When an O atom (bonded to 2 Hf at 1.93 to 1.96 Å with an angle of 121°; 5.2 Å from the defect's centre; 0.3 Å into the monoclinic HfO2 from the interface) at interstitial H (charge -1; 1.3 Å into the amorphous SiO2 from the interface) in a stack of monoclinic HfO2(001) on amorphous SiO2 is calculated with HSE06 ΔSCF (remark: atoms' shifts narrowly missed their lab check; one small model of the interface), the O 1s core-level shift (CLS) referenced to the same atom in the defect-free cell is -0.19 eV.
We ran r2SCAN ΔSCF on r2SCAN+rVV10 geometries on an O atom (bonded to O and Ga of the surface) of adsorbed atomic O on am-InGaZnO4 with a surface OH concentration of 6.9 per nm² (adsorbate coverage of 0.86 per nm²) (remark: not checked against measurements; one small patch, and a learned potential made the glass; the surface is metastable, as it has a lower form; a bond of the surface opens; less sure, as electrons probably drifted into a level that the hole pulls down) and found that its XPS chemical shift of O 1s vs. O bonded to 2 H in H2O(g) is -3.61 eV and its O 1s core-level shift minus its initial-state part, relative to O bonded to 2 H in gas-phase H2O is -3.76 eV.
When an O atom (bonded to 1 Al at 1.81 Å and 2 Mo at 1.97 to 2.06 Å; 2.5 Å from the defect's centre; 1.3 Å outside the electrode's outer plane) at a Mo vacancy (0.3 Å outside the electrode's outer plane) in a stack of metal-insulator-metal stack (amorphous Al2O3, Mo(110) electrodes, O excess of 6.2 atoms/nm²) is calculated with LAK ΔSCF on r2SCAN geometries (remark: atoms' shifts narrowly missed their lab check; one small model of the interface; the stack has a lower, rebuilt form; the shift's zero is unsure by a few tenths of an eV), the O 1s binding energy shift with respect to the average in defect-free amorphous Al2O3 at 3–5.5 Å from the metal is -1.95 eV.
We ran PBEsol ΔSCF on r2SCAN geometries on a pair made of a Si-on-In substitution and a N-on-O substitution (SiIn–NO) in bixbyite indium(III) oxide (charge 0, on the In site with 6 O at 2.13 to 2.23 Å, atom: O with 1 Si at 1.72 Å and 3 In at 2.39 to 2.47 Å, 1.7 Å from the defect) (remark: such values missed their lab check) and found that its O 1s core-level shift relative to the perfect crystal is 0.29 eV.
When an O atom (bonded to 2 Si at 1.64 to 1.66 Å with an angle of 145°; 1.7 Å from the defect's centre; 0.1 Å into the Si from the Si/SiO2 interface at the channel's upper face) at a Si dangling bond (backed by two Si and one O) (charge 0; spin moment 1 μB; 0.5 Å into the Si from the Si/SiO2 interface at the channel's upper face) in a stack of La-doped HfO2/SiO2/Si(001) is calculated with HSE06 ΔSCF (remark: atoms' shifts narrowly missed their lab check; one small model of the interface; the mean of any spin-split line; includes this model's interface dipole), the O 1s XPS chemical shift from the mean line inside the amorphous SiO2 on the top face of the channel in the defect-free stack is -1.23 eV.
When an O atom (bonded to C and Si, and to W of the surface) of intact adsorbed SiMe3(OMe) on W(110) (clean surface) (adsorbate coverage of 0.88 per nm²) is calculated with r2SCAN ΔSCF on r2SCAN+rVV10 geometries (remark: not checked against measurements), the core-level O 1s binding-energy shift (relative to O bonded to C and Si in gaseous SiMe3(OMe), after adding the adsorbate-free surface's work function) is 0.33 eV, the initial-state part of the O 1s shift (relative to O bonded to C and Si in gaseous SiMe3(OMe), after adding the adsorbate-free surface's work function) is 2.93 eV and the final-state (screening) part of the O 1s shift (relative to O bonded to C and Si in gaseous SiMe3(OMe), after adding the adsorbate-free surface's work function) is -2.60 eV.
We ran LAK ΔSCF on r2SCAN geometries on an O atom (neighbours Zn at 1.91 Å (which has 4 O), Ga at 1.95 Å (6 O), Ga at 1.97 Å (4 O); 2.42 Å from the defect) at interstitial H (charge -1; as H on metal; nearest metals In at 1.8 Å, Ga at 1.9 Å, Zn at 3.3 Å, In at 3.4 Å and In at 3.4 Å) in amorphous mixed oxide of indium, gallium and zinc in the atomic proportions 2:2:1 (remark: not checked against measurements; a learned potential made the glass; usually not the lowest form at this charge; includes a lasting rearrangement of the glass; without the cell's charged background, about 0.2 eV higher per unit of positive charge) and found that its O 1s binding energy relative to the average for oxygen in the defect-free film is -0.57 eV.
When an O atom (in OH; bonded to H, and to Hf of the surface; accepting an H bond from O) of reacted H2O (split into OH (on Hf) and H (on O)) on HfO2(-111) (monoclinic, clean surface) (adsorbate coverage of 0.76 per nm²) is calculated with HSE06 ΔSCF on r2SCAN+rVV10 geometries (remark: not checked against measurements; other products may be lower), the XPS chemical shift of O 1s vs. O bonded to 2 H in H2O(g) is -3.83 eV.